First-principles data

DFT-r2SCAN gives the 24 Ga atoms in low-density amorphous InGaZnO4 (4.75 g/cm³) (quenched, defect-free, sample ID 3) (remark: not checked against measurements; a learned potential made the glass) a standard deviation of per-atom Ga 1s binding-energy shifts in the initial-state approximation of 0.23 eV, a lowest initial-state Ga 1s core-level shift (CLS) with respect to the mean binding energy of -0.38 eV and a maximum initial-state Ga 1s binding-energy shift relative to the mean over these atoms of 0.45 eV.